First-principles data

HfZrV2Sn2 (space group Cmcm) / r2SCAN (remark: doubtful: the cell and its end members may not have kept one structure) / energy relative to the composition-weighted average of HfVSn and ZrVSn in their I4/mmm forms 0.256 meV/atom
ordered Hf0.75Zr0.25VSn (space group Amm2) / HSE03 (remark: doubtful: the cell and its end members may not have kept one structure) / energy relative to the composition-weighted average of HfVSn and ZrVSn in their I4/mmm forms -1.655 meV/atom